Computed values

| crystal | space group | case | method | net magnetic moment μ [μB/atom] |
|---|---|---|---|---|
| FeCu3Co4Mn4Ni4 | I4mm | at 5 GPa | PBE | 1.29 |